First-principles data

Crystal	Theory	Result
HgI2(001) (P4_2/nmc)/BeO(10-10) (P6_3mc) heterojunction	r²SCAN+rVV10 with HSE06 band edges	ΔE_v (HgI2 relative to BeO) 1.73 eV; ΔE_c (HgI2 relative to BeO) -6.10 eV
Tl2BeF4(001) (Pnma)/MoS2(0001) (R3m) heterojunction	r²SCAN+rVV10 with HSE06 band edges	ΔE_v (Tl2BeF4 relative to MoS2) -1.19 eV; ΔE_c (Tl2BeF4 relative to MoS2) 2.47 eV
BaSnF6(10-10) (R-3)/ZrO2(001) (P4_2/nmc) heterojunction	r²SCAN+rVV10 with HSE06 band edges	ΔE_v (BaSnF6 relative to ZrO2) -3.21 eV; ΔE_c (BaSnF6 relative to ZrO2) -1.15 eV
SrS(100) (Fm-3m)/LaCuOS(001) (P4/nmm) heterojunction	r²SCAN+rVV10 with HSE06 band edges	ΔE_v (SrS relative to LaCuOS) -1.42 eV; ΔE_c (SrS relative to LaCuOS) -0.862 eV
InSb(110) (F-43m)/PbTe(110) (Fm-3m) heterojunction, coincidence cell 2	r²SCAN+rVV10 with HSE06 band edges	ΔE_v (InSb relative to PbTe) 0.396 eV; ΔE_c (InSb relative to PbTe) 0.0996 eV
P-3m1 Hf2N2S(0001) on P63mc InN(0001)A	r²SCAN+rVV10 with HSE06 band edges	ΔE_v (Hf2N2S relative to InN) -0.293 eV; ΔE_c (Hf2N2S relative to InN) 0.772 eV
HfPdSn(110) (F-43m)/Si3Ge(112) (P-4m2) [diamond structure (110)] heterojunction	r²SCAN+rVV10 with HSE06 band edges	ΔE_v (HfPdSn relative to Si3Ge) 0.0173 eV; ΔE_c (HfPdSn relative to Si3Ge) -0.227 eV
ZnAl2O4(111) (Fd-3m)/PbO(100) (Pbcm) heterojunction	r²SCAN+rVV10 with HSE06 band edges	ΔE_v (ZnAl2O4 relative to PbO) -0.617 eV; ΔE_c (ZnAl2O4 relative to PbO) 2.52 eV